Calculated properties

r2SCAN meta-GGA predicts that a titanium–carbon defect pair (Ti_Si–C_Si) in 4H-SiC (4H polytype, charge 0, C1 symmetry, atom: the defect's C, with 4 C as neighbours) (remark: the defect has a further local mode, which wasn't calculated) has a largest principal self-force constant with all other atoms frozen of 22.9 eV/Å², an on-site force constant along the intermediate principal axis (all other atoms fixed) of 20.3 eV/Å² and a self-force constant along the softest principal axis with the rest of the lattice frozen of 20.0 eV/Å².

r2SCAN meta-GGA gives a magnesium–fluorine defect pair (Mg_Si–F_O) in alpha-quartz SiO2 (P3221) (charge -1, C1 symmetry, atom: the defect's F, with 1 Si and 1 Mg as neighbours) a largest principal self-force constant with all other atoms frozen of 31.7 eV/Å², an on-site force constant along the intermediate principal axis (all other atoms fixed) of 5.53 eV/Å² and a self-force constant along the softest principal axis with the rest of the lattice frozen of 3.59 eV/Å².